* amorphous hafnium aluminum titanium oxide (Al/(Hf+Al+Ti) = 0.34, Ti/(Hf+Al+Ti) = 0.15): r2SCAN+rVV10 (remark: a learned potential made the glass) density 7.010 g/cm3, E 149 GPa, average cation coordination number 5.82, mean nearest-neighbour bond distance 2.011 Å, energy of formation from the elements -3.51 eV/atom
* Cu–Al–Ti–B glass (50 at.% Cu, 18 at.% Al, 11 at.% Ti and 21 at.% B): DFT-r2SCAN (remark: a learned potential made the glass) density 6.288 g/cm3, mean nearest-neighbour bond distance 2.515 Å, energy of formation from the elements -0.0997 eV/atom
* amorphous lanthanum titanium oxide (Ti/(La+Ti) = 0.4): r2SCAN+rVV10 (remark: a learned potential made the glass) density 5.498 g/cm3, E 88.5 GPa, average cation coordination number 6.48, mean nearest-neighbour bond distance 2.311 Å, energy of formation from the elements -3.63 eV/atom
* amorphous Co66Al17Hf17: DFT-r2SCAN (remark: a learned potential made the glass) density 9.380 g/cm3, average CN 12.4, mean nearest-neighbour bond distance 2.643 Å, energy of formation from the elements -0.151 eV/atom
* amorphous Ge–Si–S (39 at.% Ge, 11 at.% Si and 50 at.% S): r2SCAN+rVV10 (remark: a learned potential made the glass) density 3.222 g/cm3, E 31.1 GPa, average CN 2.97, mean nearest-neighbour bond distance 2.317 Å, energy of formation from the elements -0.282 eV/atom
* amorphous SiBON (28.8 at.% Si, 9.1 at.% B, 43.4 at.% O and 18.6 at.% N): r2SCAN+rVV10 (remark: a learned potential made the glass) density 2.412 g/cm3, E 95.1 GPa, average cation coordination number 3.73, mean nearest-neighbour bond distance 1.618 Å, energy of formation from the elements -2.21 eV/atom
* amorphous silicon boron aluminum oxide (B/(Si+B+Al) = 0.2, Al/(Si+B+Al) = 0.16): r2SCAN+rVV10 (remark: a learned potential made the glass) density 2.289 g/cm3, E 65.1 GPa, average cation coordination number 3.83, mean nearest-neighbour bond distance 1.602 Å, energy of formation from the elements -2.90 eV/atom
* amorphous Ge–Te–Se–S (30 at.% Ge, 20 at.% Te, 5 at.% Se and 45 at.% S): r2SCAN+rVV10 (remark: a learned potential made the glass) density 3.601 g/cm3, E 17.0 GPa, average CN 2.60, mean nearest-neighbour bond distance 2.351 Å, energy of formation from the elements -0.184 eV/atom
* amorphous titanium niobium oxide (Nb/(Ti+Nb) = 0.09): r2SCAN+rVV10 (remark: a learned potential made the glass) density 3.975 g/cm3, E 110 GPa, average cation coordination number 5.57, mean nearest-neighbour bond distance 1.932 Å, energy of formation from the elements -3.24 eV/atom
* Mo–Ti–W–B glass (54 at.% Mo, 10 at.% Ti, 6 at.% W and 30 at.% B): DFT-r2SCAN (remark: a learned potential made the glass) density 8.985 g/cm3, mean nearest-neighbour bond distance 2.661 Å, energy of formation from the elements -0.0542 eV/atom
* amorphous tantalum hafnium aluminum oxide (Hf/(Ta+Hf+Al) = 0.27, Al/(Ta+Hf+Al) = 0.18): r2SCAN+rVV10 (remark: a learned potential made the glass) density 7.583 g/cm3, E 113 GPa, average cation coordination number 5.69, mean nearest-neighbour bond distance 1.986 Å, energy of formation from the elements -3.22 eV/atom
* Ni–Au–P glass (72 at.% Ni, 10 at.% Au and 18 at.% P): DFT-r2SCAN (remark: a learned potential made the glass) density 9.673 g/cm3, average CN 11.7, mean nearest-neighbour bond distance 2.502 Å, energy of formation from the elements -0.197 eV/atom
* amorphous Ta52Hf30W18: DFT-r2SCAN (remark: a learned potential made the glass) density 15.63 g/cm3, average CN 12.6, mean nearest-neighbour bond distance 3.022 Å, energy of formation from the elements 0.184 eV/atom
* amorphous zirconium titanium bismuth oxide (Ti/(Zr+Ti+Bi) = 0.29, Bi/(Zr+Ti+Bi) = 0.21): r2SCAN+rVV10 (remark: a learned potential made the glass) density 5.943 g/cm3, E 116 GPa, average cation coordination number 6.10, mean nearest-neighbour bond distance 2.127 Å, energy of formation from the elements -3.13 eV/atom
* amorphous Ge–As–Te–Se (40 at.% Ge, 25 at.% As, 5 at.% Te and 30 at.% Se): r2SCAN+rVV10 (remark: a learned potential made the glass) density 4.841 g/cm3, E 34.5 GPa, average CN 3.04, mean nearest-neighbour bond distance 2.472 Å, energy of formation from the elements -0.0278 eV/atom
* amorphous SiON (36.3 at.% Si, 45.9 at.% O and 17.8 at.% N): r2SCAN+rVV10 (remark: a learned potential made the glass) density 2.543 g/cm3, E 118 GPa, average cation coordination number 3.98, mean nearest-neighbour bond distance 1.664 Å, energy of formation from the elements -2.32 eV/atom